First-principles data

[LDA] Ni6Ga8Al in R-3, Ge substituting for Ga (6-fold site), 1 in 16 (remark: doubtful: it includes the strain energy of another functional's geometry): energy of substitution = 0.45 eV